| Compound | Case | Theory | Remark | log10 of the uptake selectivity for Ru(0001) over SiO2 (ratio of rates) at 150 °C | log10 of the uptake selectivity for Ru(0001) over SiO2 (ratio of rates) at 250 °C |
|---|---|---|---|---|---|
| clean (0001) surface of ruthenium in comparison with amorphous SiO2 bearing 4.1 OH per square nanometer | initial uptake of tricarbonyl(1,3-cyclohexadiene)ruthenium after the inhibitor acetic acid (100 Pa; a layer with a one-molecule gap in each cell wherever it stays), precursor pressure of 10 Pa | transition-state theory on r2SCAN+rVV10 (no better than guessing on published processes) | this method missed its lab check on sticking probabilities; first steps on ideal surfaces, not a film's selectivity; one patch of a glass that a learned potential made; the slab has a lower form; this approach missed its lab check on selectivity; uptake on Ru(0001) is rough | -6.5 | -6.0 |